Simulation summary

r2SCAN+U gives the cesium copper tungsten oxide CsCuWO4 in F-43m, No. 216 a computed band gap of 1.63 eV.
r2SCAN+rVV10 gives the potassium thallium telluride KTlTe in Pnma, No. 62 a formation energy per atom of -0.77 eV/atom.
DFT (r2SCAN) predicts that the lanthanum gadolinium oxide LaGdO3 in Pna2_1, No. 33 has a formation energy per atom of -3.67 eV/atom.
r2SCAN+rVV10 gives the rubidium cadmium indium selenide RbCdInSe3 in C2/c, No. 15 an elastic shear modulus of 10 GPa and a Young's modulus (Y) of 27 GPa.
DFT (r2SCAN) gives the (001) surface of Bi3TaO7 in Cmcm (remark: perhaps lowered by a distortion) a surface energy σ of 0.56 J/m².
DFT (r2SCAN) gives the calcium lutetium zinc nitride Ca2Lu3Zn2N5 in I4/mmm, No. 139 (anion: N) a ΔE_rxn for hydrolytic decomposition yielding NH3 of -2.87 eV per H₂O.
PBE0 gives the lutetium hafnium oxide Lu6HfO11 in Cmc2_1, No. 36 a volume per atom of 15.5 Å^3/atom.
hybrid DFT (HSE06) predicts that the strontium calcium zinc phosphide SrCaZnP2 in Cmc2_1, No. 36 has a computed smallest valence-to-conduction band separation at the same k-point of 1.65 eV, a computed Eg (with SOC) of 1.22 eV, a D_calc of 3.47 g/cc and a formation energy with respect to competing phases of 63 meV atom⁻¹.
DFT (r2SCAN) gives the lanthanum titanium oxide La2Ti4O11 in R-3c, No. 167 a compression modulus of 180 GPa.
DFT (r2SCAN) gives the silver scandium selenide AgScSe2 in R3m, No. 160 (carriers: holes, per-atom: 0.05) a superconducting critical temperature Tc at a hole concentration of 0.05 per atom in r2SCAN of 0.0 K, a r2SCAN-based critical temperature for superconductivity in anisotropic theory under p-type doping of 0.05 holes per atom of 0.0 K, an electron-phonon coupling strength calculated with r2SCAN at a hole concentration of 0.05 per atom of 0.27 and a logarithmic average phonon frequency ω_log at 0.05 holes per atom in r2SCAN of 7.9 meV.
DFT (r2SCAN) predicts that the hafnium tantalum nitride HfTa2N in P4/nmm, No. 129 has a D_calc of 15.27 g/cc, a formation energy with respect to competing phases of 57 meV atom⁻¹, a cohesive energy Ec of 7.67 eV/atom and a density of states at the Fermi level of 0.57 per eV per atom.
DFT (r2SCAN) gives the hafnium oxide Hf2O in P-3m1, No. 164 a formation energy per atom of -1.85 eV/atom.
phonons alone in PBEsol, with the spins held in order, at 300 K gives NiCr4Te4 in P-43m a phonon contribution to the electrical resistivity at 300 K of 35.14 μΩ cm and an electron mean free path due to electron-phonon scattering at 300 K of 6.7 nm.
DFT (r2SCAN) gives MgBeSiS4 in I-4, No. 82 a formation energy per atom of -1.12 eV/atom.
Boltzmann equation in r2SCAN predicts that PtSe in P42/mbc (temperature: 300) has a mean phonon Γ/ω (r2SCAN, 300 K) of 0.4 % and a proportion of the phonon thermal conductivity due to interband tunnelling at 300 K in r2SCAN of 2.00 %.
DFT (r2SCAN) predicts that MgIr8Al7 intermetallic in R-3m, No. 166 has a D_calc of 13.46 g/cc, a formation energy with respect to competing phases of -2 meV atom⁻¹, a cohesive energy Ec of 6.25 eV/atom and a density of states at the Fermi level of 0.10 per eV per atom.
isotropic Eliashberg theory in PBEsol predicts that Cu7Be6 intermetallic in R-3m, No. 166 has an isotropic Migdal–Eliashberg critical temperature of 0.5 K.
DFT (r2SCAN) gives Rb2CuZnSiAs3 in Pm a computed Kane parameter Ep for the transition across the lowest direct bandgap of 0.00 eV.
DFT (r2SCAN) predicts that β-GaSe in P6_3/mmc, No. 194 has a formation energy per atom of -0.69 eV/atom. As measured, GaSe (phase not stated) has a formation enthalpy of -0.8354 eV/atom.
a learned potential, Reuss's bound at 300 K, on a structure that the potential relaxed and DFT didn't predicts that the copper zinc manganese telluride CuZn10Mn13Te24 in C222, No. 21 has a KR (300 K, MLIP) of 45.2 GPa.
DFT (r2SCAN) predicts that zircon-type ZrSiO4 has a proportion of the positive part of the thermal expansion coefficient α at 300 K cancelled by phonons with Grüneisen parameter γ < 0, from the r2SCAN functional of 15 % and a mean linear thermal expansion coefficient at 300 K within the full quasi-harmonic approximation (r2SCAN) of 2.9 ppm/°C. Measurements on it find a linear thermal expansion coefficient of 3.79 10⁻⁶/K (zircon, 298 to 773 K).
DFT (r2SCAN) predicts that the (107) surface of ZrNb13N in P4/mmm has a surface energy σ of 2.30 J/m².
DFT (r2SCAN) gives Ni3Sn4 intermetallic in C2/m, No. 12 a total magnetic moment per atom of 0.00 Bohr magnetons per atom.
hybrid DFT (HSE06) predicts that cubic BaSnO3 in Pm-3m, No. 221 has a formation energy per atom of -2.25 eV/atom.